DFT results

According to mBJ, orthorhombic MgSiN2 (space group Pna21) (+1.6% uniaxial strain along [001]) has an electron effective mass of 0.39 m_0. According to optPBE-vdW, AlNiTi6 (space group Pm-3) (+0.5% (001) biaxial strain) has a density of states N(E) averaged over approximately EF ± 0.2 eV of 1.449 states/eV per atom, a strain energy per atom of 0.312 meV per atom and an avg. in-plane stress (+ = tension) of 0.971 GPa. According to MACE-MPA-0 (machine-learned potential), Cu2Mg4Pd (space group R-3m) has a V/N of 17.7 Å³/atom. According to rev-vdW-DF2, AsNiZr (space group Cmcm) has a formation energy of -0.55 eV/atom.